First-principles data

Within rVV10, the (110) facet of V5Pd in C2/m (11.4 Å slab) (remark: doubtful: it includes the strain energy of another functional's geometry) is found to have an E_surf of 2.71 J/m^2.
The (110) facet of Pd4Au5 in I4/mmm (12.0 Å slab) was studied in LDA (remark: doubtful: it includes the strain energy of another functional's geometry), where its E_surf equals 1.69 J/m^2.
The (110) facet of Ga2PSb in I-42d (16.3 Å slab) was studied in HSE06, where its E_surf equals 0.66 J/m^2.
Within mBEEF, the (11-20) facet of HfZrN in P3m1 (4.8 Å slab) (remark: doubtful: it includes the strain energy of another functional's geometry) is found to have an E_surf of 1.98 J/m^2.